First-principles data

- gas-phase ligand exchange Si(CH3)3(N(CH3)2) + SiH3N(CH3)2 → Si(CH3)2(N(CH3)2)2 + SiH3CH3: ωB97M-V//ωB97X-D3(BJ) (remark: not checked against measurements) reaction enthalpy at 298 K -19.7 kJ/mol, Gibbs energy of reaction at 100 °C and 1 bar -10.2 kJ/mol, Gibbs energy of reaction at 200 °C and 1 bar -7.2 kJ/mol, Gibbs energy of reaction at 300 °C and 1 bar -4.2 kJ/mol, Gibbs energy of reaction at 400 °C and 1 bar -1.0 kJ/mol
- amorphous InGaZnO4 generated with a cooling rate of 3 K/ps, O atom (bonded to 2 In and 1 Ga at 1.82 to 2.16 Å) (the higher in coupling of 2 such), quenched sample no. 2, free of defects: LAK on r2SCAN geometries (remark: such values missed their lab check; a learned potential made the glass) quadrupole coupling C_Q of ¹⁷O 4.92 MHz
- one aluminum atom on an unsupported 1T-phase TiS2 monolayer with one sulfur vacancy on the upper side: HSE06+rVV10 on r2SCAN+rVV10 geometries (remark: the same calculation in r2SCAN+rVV10 missed its lab check) energy relative to the free atom (at the transition state for passing through) -1.60 eV, energy relative to an adatom on the pristine sheet (at the transition state for passing through) 1.45 eV
- otherwise H-covered Si(001) with a (2×1) reconstruction, reaction SiCl3* + H* → SiCl2* + HCl(g) (elimination from an adsorbed fragment; the group's Cl leaves with the other site's H) at neighbouring atoms of two dimers in one row (Si-SiCl3 and Si-H), A = 2.36 nm² per surface cell: RPBE//r2SCAN+rVV10 (remark: not checked against measurements) reaction energy (to the separated products, at the best site found) 1.54 eV
- amorphous Hf2Si2O5N2 network, reaction Si-N + NH3 → Si-NH2 + H-N of one molecule with one Si-N bond, at one 1.78 Å bond picked for a low transition state and for a low product, with the attacked Si bonded to 3 O and 1 N, and the leaving N to 3 Si at angles of 116° and 120° to the bond: r2SCAN+rVV10 (remark: this method missed its lab check on reaction energies; a learned potential made the glass; other bonds change too; the search is unsure in glasses with a metal) free energy of reaction (each gas at 1 bar, 25 °C) -0.88 eV, free energy of reaction (each gas at 1 bar, 400 °C) -0.24 eV, free energy of reaction (each gas at 1 bar, 900 °C) 0.56 eV
- single Bi atom on freestanding graphene with a H-terminated four-atom hole (one C and its three neighbours), one H on each of 6 rim atoms, at its adsorption site: r2SCAN+rVV10 Bader charge of Bi 0.59 e, Hirshfeld moment of Bi 1.08 μB, net spin moment 1 μB, shortest Bi-C distance 2.39 Å
- freestanding (110)-oriented tetragonal HfO2 (P42/nmc) thin film with a thickness of 4 cation layers, indexed using lattice constants 3.6 × 3.6 × 5.2 Å, uncoated, symmetry-restricted variable-cell relaxation in plane, as-cut area basis: HSE06 on r2SCAN+rVV10 geometries (remark: not checked against measurements) energy of the crystal that it was cut from relative to the bulk monoclinic (P21/c) phase 154.7 meV per cation
- gas-phase reaction Mo(CO)5(py) → Mo(CO)4(py) + CO, py: pyridine: a collision-limit estimate on ωB97M-V//PBE0-D3(BJ) (remark: not checked against measurements) log10 of an upper bound on the high-pressure rate constant in s⁻¹ (200 °C) 3.1, log10 of an upper bound on the high-pressure rate constant in s⁻¹ (300 °C) 5.9, log10 of an upper bound on the high-pressure rate constant in s⁻¹ (400 °C) 7.8
- interstitial carbon impurity just beneath the (0001) face of ruthenium, C in its lowest-energy position at 2.15–4.3 Å depth, 1.7 atoms nm⁻²: r2SCAN+rVV10 on rescaled rev-vdW-DF2 geometries (remark: the same calculation in rev-vdW-DF2 missed its lab check on pure metals) absorption energy (C taken from gaseous CH4 minus 2 H2, negative if exothermic) 3.13 eV, energy relative to C on the surface 1.90 eV
- polar Pca2₁ phase of HfO2 with 6.25 cat.% Al and compensating vacancies on 1.56% of O sites, (001) epitaxial film, biaxial strain of -2%, alloy modelled by one Hf30Al2O63 SQS, spatially uniform switching where the spacer layers turn polar and the polar layers turn into spacers: LDA (remark: not checked against measurements) energy of the reversed state relative to the start, with the dopants left in place 34.2 meV per formula unit, spontaneous polarization (half the charge switched along c) 53.6 μC/cm²
- Mo(CH2CHCH2)Cp(CO)2 adsorbed on Mo(110) precovered with 1.7 CH2CHCH2 per nm², in-plane cell area 1.75 nm²: optB88-vdW//rev-vdW-DF2 (remark: the same calculation in rev-vdW-DF2 missed its lab check on clean surfaces; an adsorbed state may be short-lived; it may split as it lands) change in adsorption energy from the clean surface (positive if weaker) 0.35 eV
- a-SiO2 with 4.1 surface OH sites per nm², band of the torsion of OH bonded to Si (mixed with the C-C stretch of CH3 bonded to C; the higher in wavenumber of 2 such; one mode per cell) at the reacting site after the step O-H* + Hf(NEtMe)4 → O-Hf(NEtMe)3* + HNEtMe, in-plane cell area of 1.5 nm²: r2SCAN+rVV10 (remark: such values missed their lab check in r2SCAN+rVV10; one small patch, and a learned potential made the glass; the product may have lower forms) harmonic wavenumber 1037 cm-1
- rearranged form of amorphous Si3N4 with F and NH, one impact of a neutral 50 eV Ar atom, incident along the normal, on a line that passes 1.77 Å from H 0.7 Å above the top and 1.30 Å from N at the top, slab at 0 K, at the moment of the greatest force on the projectile: r2SCAN+rVV10 on r2SCAN geometries (remark: not checked against measurements; one trajectory, not a mean; a learned potential made the glass) potential energy (relative to the slab at rest and the projectile far away) 21.76 eV
- Rh(111) with adsorbed GeCl4 and no other surface species or termination layer, coverage 1.01 per nm², reacted: split into Ge (on Rh) and 4 × Cl (on Rh), 4 Ge-Cl bonds opened: r2SCAN+rVV10 net Bader charge on the adsorbate's original atoms -1.19 e, work function change on adsorption -0.20 eV
- P42/nmc ZrO2 containing 12.5 cation% Al, 6.25 cation% Ge and compensating vacancies on 3.12% of O sites, zero stress, one Zr26Al4Ge2O62 special quasirandom structure (SQS): PBEsol (remark: the same calculation in r2SCAN+rVV10 missed its lab check; the polar phase is strongly distorted; the tetragonal cell is distorted, and is tetragonal only on average) energy relative to the polar Pca21 phase -103.2 meV per formula unit
- anatase-type TiO2 containing 2 oxygen vacancies and 4 Ti-site Al for every 12 formula units, minimum-energy configuration among those examined, no residual stress, sp. gr. C2/c, anatase parent-cell axes (a ≤ b): LDA (remark: the same calculation in r2SCAN+rVV10 missed its lab check) soft-mode frequency along a 212 cm-1, soft-mode frequency along b 317 cm-1, soft-mode frequency along c 355 cm-1, soft-mode share of the ionic permittivity along a 0.19, soft-mode share of the ionic permittivity along b 0.29, soft-mode share of the ionic permittivity along c 0.13
- 4H-CSi, vacancy-hydrogen pair (V_C–H_i), 4H polytype, charge 0, Cs symmetry, atom: the defect's H, with 2 Si as neighbours: r2SCAN single-atom (Einstein) wavenumber (stiffest axis, with all other atoms held) 1371 cm-1, single-atom (Einstein) wavenumber (middle axis, with all other atoms held) 955 cm-1, single-atom (Einstein) wavenumber (softest axis, with all other atoms held) 894 cm-1
- C2H5* + O* → CH3CH* + OH* step on the (0001) surface of Co: rev-vdW-DF2 (remark: this method missed its lab check) activation barrier from the separately adsorbed reactants 1.15 eV
- cubic In2O3, yttrium-on-indium substitution (Y_In), In(C2) site, charge q = 0, n_def = 1e20 cm⁻³: r2SCAN + T-matrix and Boltzmann transport (remark: this method missed its lab check) mean phonon-defect scattering rate from the force-constant change alone (0.5 THz) 0.0028 ns⁻¹, mean phonon-defect scattering rate from the force-constant change alone (1 THz) 0.043 ns⁻¹, mean phonon-defect scattering rate from the force-constant change alone (1.5 THz) 0.23 ns⁻¹, mean phonon-defect scattering rate from the force-constant change alone (2 THz) 0.90 ns⁻¹, mean phonon-defect scattering rate from the force-constant change alone (3 THz) 5.6 ns⁻¹, mean phonon-defect scattering rate from the force-constant change alone (4 THz) 5.4 ns⁻¹
- gas-phase electron-impact dissociative ionization e + SeO2 → SeO⁺ + O + 2e: B2GP-PLYP-D3(BJ)//ωB97X-D3(BJ) (remark: not checked against measurements) thermochemical threshold energy at 0 K 13.96 eV
- a-SiCN:H (39 at.% H, Si36N22C28H54), reaction Si-C + NH3 → Si-NH2 + H-C of one molecule with one Si-C bond, reaction at one 1.89 Å bond selected for a low product state, where the attacked Si has 1 H, 1 N and 2 C ligands and the departing C binds 1 H and 3 Si at 90°, 110° and 146° to that bond: PBE0-D3(BJ) on r2SCAN+rVV10 geometries (remark: the same calculation in r2SCAN+rVV10 missed its lab check on reaction energies; the glass is a bond-switching model) reaction energy (from the free gas and the empty glass, negative if favourable) -1.52 eV
- a-In–Ga–Zn–O with cation ratio In:Ga:Zn = 1:2:1, Ga atom (bonded to 4 O; 2.84 Å from the defect) at an O vacancy (charge +2; the missing O was bonded to 1 In, 2 Ga and 1 Zn; nearest metals Ga at 2.4 Å, Zn at 2.5 Å, In at 2.5 Å, Ga at 2.8 Å and Ga at 3.6 Å): r2SCAN (remark: such values missed their lab check; a learned potential made the glass) quadrupole coupling C_Q of ⁷¹Ga 16.9 MHz, field-gradient asymmetry η 0.37
- isomerization of the cyclic adsorbate cyclo[CCHCH(O)CHCHCH]* to ring-opened CHCHCHCCHCHO* on Ir(111): RPBE//rev-vdW-DF2 (remark: not checked against measurements) reaction energy (each species adsorbed separately) -0.56 eV
- 0°-aligned PtSe2-on-HfSe2 heterobilayer in the AbC AbC registry, stacking listed bottom to top, anions in uppercase, layers strained to a common in-plane lattice constant: HSE06 on r2SCAN+rVV10 geometries (remark: not checked against measurements) valence band maximum relative to the vacuum above (at 0.24 of the way from Γ to K) -6.062 eV, share of the valence band maximum on layer 1 from the bottom 25 %, share of the valence band maximum on layer 2 from the bottom 75 %, conduction band minimum relative to the vacuum above (at M) -4.938 eV, share of the conduction band minimum on layer 1 from the bottom 99 %, share of the conduction band minimum on layer 2 from the bottom 1 %